We ran DFT-HSE06 on Ag4Se4Si (space group #8) (remark: doubtful) and found that its harmonic average of the effective mass of holes over crystal directions is 1.506 m0.